When trigonal Au2 Pt3 in P-3m1 is calculated with PBEsol (remark: without LO-TO splitting), the highest optical phonon frequency at Γ is 167 cm^-1.
When Cd2SnSiAs4 in I-4 is calculated with PET-OMAD-S (machine-learned potential) (remark: without LO-TO splitting), the highest optical phonon frequency at Γ is 366 cm^-1.